First-principles data

T-phase (P42/nmc) HfO2 (101) film with 6 layers of metal ions and vacuum on both sides, indexed on a 3.6 × 3.6 × 5.2 Å cell, with 2 H2O taken up on each face, doped with 1 Si for Hf per 45 Å² cell, dopants in the second cation layer at the face with the lower vacuum level before doping by r2SCAN+rVV10 (remark: not checked against measurements) -> mean Si ECoN 4.0, average bond length d_avg at the Si site 1.676 Å, average Bader charge of Si 3.21 e, average change in bond vectors far from the dopants 0.13 Å